DFT results

Within DFT-HSE06, the complex formed by a H interstitial and N replacing O in monoclinic zirconia (space group P21/c, no. 14) (charge +1, spin 1/2, on the O site with 3 Zr at a mean 2.09 Å, about C1 symmetry, nucleus: Zr with 6 O at 2.05 to 2.23 Å and 1 N at 2.37 Å, 2.37 Å from the atom with the most spin) (remark: this charge is never the stable one; the isotropic part is numerically unsure by about 3 MHz; the isotropic part lacks core polarization) is found to have an isotropic hyperfine parameter a for zirconium-91 of -5.74 MHz.

Within DFT-HSE06, Fe replacing Hf in ordered Hf0.5Zr0.5O2 (space group Pc, no. 7) (polar orthorhombic phase, Hf and Zr in alternate (001) planes, charge -1, spin 5/2, about C1 symmetry, nucleus: Zr with 7 O at 2.02 to 2.29 Å, 3.59 Å from the atom with the most spin) (remark: hardly checked against measurements for such a metal; the isotropic part is numerically unsure by about 3 MHz; the isotropic part lacks core polarization) is found to have an isotropic hyperfine parameter a for zirconium-91 of -1.39 MHz.

Within PBEsol on HSE06 geometries, a Si monovacancy in ZrSiO4 (zirconium silicate) (space group I41/amd, no. 141) (charge -3, spin 1/2, about Cs symmetry, nucleus: Zr with 8 O at 1.98 to 2.41 Å, 2.15 Å from the atom with the most spin) (remark: this charge is never the stable one; the isotropic part is numerically unsure by about 3 MHz; the isotropic part lacks core polarization) is found to have an isotropic hyperfine parameter a for zirconium-91 of -6.13 MHz.